DFT results

Sc4C2SbTe (P-6m2)
functional: r²SCAN
reflectance dip wavelength: 670 nm
reflectivity at the dip wavelength: 40 %

Al4GaCu3La2 (No. 115)
functional: r²SCAN
reflectance dip wavelength: 690 nm
reflectivity at the dip wavelength: 49 %